Ga2Ni5P in Pbam, orthorhombic by derived from r2SCAN and from the RPA on formation and cohesion (on r2SCAN's orbitals) -> RPA–DFT formation energy discrepancy 0.02 eV/atom